DFT results

At the PBEsol level, MnFe3Ni12 (P4/mmm, no. 123) shows a magnetic moment per atom of 1.20 Bohr magnetons per atom. At the GW (G0W0 from PBEsol) level, MgMoN2 (P63/mmc) shows a calculated minimum direct energy gap of 2.167 eV. At the PBEsol level, PbMgSeTe (P2/m, no. 10) shows an incompressibility of 52 GPa. According to HSE06, BaSrSTe (R3m, no. 160) has a calculated minimum direct energy gap of 2.894 eV, a hole effective mass (harmonic mean over directions) of 0.482 m_0, a G_Hill of 23.15 GPa, a modulus of elasticity (Hill average) of 57.86 GPa, a C11 of 65.84 GPa and a C12 of 22.12 GPa.